Computed values

Ba2Mg3AlSn4 [P-4m2] | DFT-r2SCAN | compression modulus: 42 GPa